DFT results

| formula | symmetry | theory | reflectivity R(λ = 589 nm) [%] | imaginary refractive index (589 nm) | n at 193 nm | imaginary refractive index (193 nm) |
|---|---|---|---|---|---|---|
| Cu6In2BiSb | P-6m2 | r2SCAN | 75.71 | 4.712 | 0.782 | 2.116 |